Computed values

HfGeO4 in P-421m, (001) biaxial strain, ε = -1.2% by revTPSS -> hole mass (harmonic mean over directions) 1.827 m_e, energy relative to the unstrained cell 3.963 meV/atom, mean in-plane stress, positive in tension -4.499 GPa